{"compound": "ZrN on 2.3 nm HfO2 and 0.7 nm SiO2, cap plane with 2 Al, oxygen plane with 3 vacant, contact plane with 4 vacant, second plane with 1 O", "method": "DFT (PBE)", "work of separation [J/m²]": 6.45}
{"compound": "PbTiO4", "space_group": "No. 13", "method": "r2SCAN meta-GGA", "formation energy [eV per atom]": -2.14}
{"compound": "CrB-type ThIr", "system": "(010) face", "method": "DFT (PBE)", "surface energy [J/m²]": 1.00}
{"compound": "RhPtGe", "space_group": "Pnma", "system": "(111) surface", "method": "r2SCAN meta-GGA", "surface energy [J/m²]": 1.63}